Computed values

cyclo-C(CH₂CH₂)CHCHCHCH adsorbed on Ir(100); optB88-vdW//rev-vdW-DF2 (remark: the same calculation in rev-vdW-DF2 missed its lab check); formation energy (against CH4(g) and H2(g)): 4.19 eV
AlN, Zr–Hf complex (ZrAl–HfAl), charge -1, spin 1/2, about Cs symmetry, nucleus: Al with 4 N at 1.80 to 1.92 Å, 3.22 Å from the atom with the most spin, mean of 2 alike; r2SCAN on HSE06 geometries; quadrupole coupling eQVzz/h of ²⁷Al: -4.78 MHz; net spin on the atom (in its Voronoi cell): 0.005 electrons
quartz (SiO₂) (P3₂21), Cu–B complex (Cuᵢ–B_{Si}), μ_tot(q = +1) = 1 μB, μ_tot(q = 0) = 0 μB; DD-r2SCAN (remark: one vibration describes it poorly; such values missed their lab check); Huang Rhys factor (charge +1, from the geometry of charge 0): 64; effective phonon energy (charge +1, along the +1/0 configuration coordinate): 16 meV; Huang Rhys factor (charge 0, from the geometry of charge +1): 71; effective phonon energy (charge 0, along the +1/0 configuration coordinate): 15 meV; emission width at 0 K (electron capture at charge +1): 0.55 eV; emission width at 0 K (hole capture at charge 0): 0.54 eV
gaseous Pt(MeCp), name: (methylcyclopentadienyl)platinum; G0W0@ωB97X-D3(BJ)//ωB97X-D3(BJ) (remark: not checked against measurements); binding energy of occupied level 1 (counted from the highest, with levels of like energy grouped): 7.0 eV; binding energy of occupied level 2 (counted from the highest, with levels of like energy grouped): 7.4 eV; binding energy of occupied level 3 (counted from the highest, with levels of like energy grouped): 7.8 eV; binding energy of occupied level 4 (counted from the highest, with levels of like energy grouped): 8.1 eV; binding energy of occupied level 5 (counted from the highest, with levels of like energy grouped): 8.2 eV; binding energy of occupied level 6 (counted from the highest, with levels of like energy grouped): 8.4 eV
TiN (Fm3̄m), brittle cleavage along a (100) sheet of Pt solutes occupying Ti lattice sites, 1 Pt per 4 primitive 2D cells (2.79 nm⁻²), neutral cell, 2.12 Å interlayer gap at the cut, mixed Ti/N termination on both sides, Pt at the relaxed free surface after fracture; r2SCAN; Bader charge of Pt: 0.52 e; shortest Pt-N distance: 2.181 Å; height of Pt above the outermost host atom: 0.29 Å
(0001)-oriented α-Al₂O₃ with a hydroxylated surface (15.3 bridging OH sites/nm²), ordered monolayer of the aminosilane C15H36N2Si (O-H* + R-SiMe2(NMe2) → O-SiMe2R* + HNMe2, R = 11-aminoundecyl), molecular coverage 3.41 nm⁻², 2 per periodic cell; rev-vdW-DF2 (remark: this kind of calculation missed its lab check; such changes were mostly too negative); change in work function on coating (the step in the vacuum level, with no band bending): 0.62 eV
the gas-phase ligand exchange IrH3F3 + SiH4 → IrH4F2 + SiH3F; PW6B95-D3(BJ)//ωB97X-D3(BJ) (remark: not checked against measurements; a species has a lower, rearranged form; strong spin-orbit coupling is left out; a species is a high-lying quartet, not what would really form); reaction enthalpy at 298 K: -128.6 kJ/mol
substitutional Cu (for Sc) at the Al₃Sc/wurtzite-AlN (111)/(0001̄) coincidence interface, AlN N-terminated, 1 solute per 1.16 nm², 4:13 surface unit cell match, twist angle 13.9°, AlN strain 3.2% and 3.2%; r2SCAN (remark: not checked against measurements; an idealized interface, with no sites tried inside the AlN; the conductor would break within itself first; the fracture surfaces are metastable); free-surface segregation energy from a substitutional site in bulk Al3Sc (negative if bound) (solute on the Al3Sc fracture surface): -1.51 eV
metathesis reaction WO(CH₃)₂F₂ + Al(CH₃)₃ → WO(CH₃)₃F + Al(CH₃)₂F in the gas phase; r2SCAN-D4//ωB97X-D3(BJ) (remark: not checked against measurements); reaction enthalpy at 298 K: -47.1 kJ/mol
slab of Ge(111) whose top-layer atoms are each capped with one H, etch step (*Ge)3GeH + H(g) → (*Ge)2GeH2 + *Ge• (H• breaking the Ge-Ge back bond), 1.25 nm² slab model; RPBE//r2SCAN+rVV10 (remark: not checked against measurements); reaction energy (from the separated reactants to the product): -0.76 eV
tetragonal SrTiO₃(001) exposing a bare SrO surface plane, etch step PF3(g) → F (on 3 Sr and 1 Ti) + PF2 (on 1 O and 2 Sr), with the surface's Ti-O, Sr-O and Sr-O parted (PF3 breaking its P-F bond), A = 1.21 nm² per surface cell; r2SCAN+rVV10 (remark: the saddle covers only a later part of the step; the saddle may be that of another motion); F-P distance at the transition state (a bond that the reaction breaks): 2.66 Å; lower bound on the transition state's imaginary frequency: 46 cm-1
gaseous pyridazine; binary-encounter-Bethe (BEB) theory on G0W0 levels//ωB97X-D3(BJ) (remark: not checked against measurements); electron energy at the peak of the ionization cross section: 78 eV
amorphous Ga₂O₃, Ga atom (with a share of the trapped electrons; neighbours O at 1.88, 1.89 and 1.95 Å; nearest metal Ga at 2.41 Å; 2.83 Å from the defect) at interstitial H (charge -1; as a hydroxyl; nearest metals Ga at 2.4 Å, Ga at 2.6 Å, Ga at 2.8 Å, Ga at 2.8 Å and Ga at 2.9 Å); HSE06 on r2SCAN geometries (remark: such values missed their lab check; a learned potential made the glass; metals trap two of the electrons); quadrupole coupling C_Q of ⁷¹Ga: 22.9 MHz; field-gradient asymmetry η: 0.79
bare Al(111), W atom (in C6O5W; bonded to 6 C, and to Al of the surface) of reacted W(CO)6 (split into C6O5W (on Al) and O (on Al)), coverage 0.91 per nm²; r2SCAN+rVV10 (remark: other products may be lower); shortest bond length W-C: 2.00 Å; longest bond length W-C: 2.34 Å; bond length W-Al (to the surface): 2.77 Å; height above the adsorbate-free surface's top heavy atom: 3.4 Å
amorphous multicomponent oxide with In, Ga and Zn cations in a mole ratio of 3:1:1, O atom (bonded to 2 In and 1 Zn; to 3 In and 1 Zn without the defect; 3.88 Å from the defect) at interstitial H (charge +1; as a hydroxyl; nearest metals Zn at 2.4 Å, Zn at 2.4 Å, In at 2.7 Å, In at 2.9 Å and Ga at 3.0 Å); LAK on r2SCAN geometries (remark: such values missed their lab check; a learned potential made the glass; the sign means little, as η is near 1); quadrupole coupling C_Q of ¹⁷O: -3.81 MHz
Al_Si at the coincidence-site-lattice interface between Si-terminated CoSi₂(111) and N-terminated wurtzite AlN(0001̄), 1 solute per 1.10 nm², 9:13 surface unit cell match, twist angle 13.9°, AlN strain 0.7% and 0.7%; RPBE (remark: not checked against measurements; an idealized interface, with no sites tried inside the AlN); segregation energy from a substitutional site in bulk CoSi2 (negative if bound) (most stable site): -0.73 eV